Calculated properties

ordered In₀.₆Al₀.₄Sb₀.₄As₀.₆ (space group R3m), -2% uniaxial strain along [1-100] by PET-MAD-S 1.6 (machine-learned potential) -> V/N 28.4 A^3/atom
InGaAlP₃ (space group Cc) by GGA-PBEsol -> formation enthalpy -0.39 eV/atom
Sc₂HfO (space group P6₃/mmc) by HSE -> formation enthalpy -1.51 eV/atom
Ga₂Se₂Te (space group I4₁md), -4.5% biaxial strain in the (110) plane, other dimensions held by PET-MAD-S 1.6 (machine-learned potential) -> lowest Γ-point phonon frequency excluding acoustic modes (imaginary reported as negative) 49.04 1/cm
Ru4C2SSe (space group P-6m2) by GGA-PBEsol (remark: without LO-TO splitting) -> highest Γ-point phonon frequency 488 1/cm
Zn₂HfO₄ (space group Cmmm) by r²SCAN -> cell parameter a 5.726 angstrom, b-axis length 8.987 angstrom, unit cell dimension c 3.225 angstrom, theoretical density 7.468 g/cc, mean nearest-neighbor separation 1.967 angstrom, average distance between Zn and its 4 nearest neighbours 1.981 angstrom
ZnY3N (space group Pmmm) by optPBE-vdW -> V/N 21.9 A^3/atom
YAu2AgGa2 (space group P-3m1) by GGA-PBEsol (remark: without LO-TO splitting) -> highest Γ-point phonon frequency 188 1/cm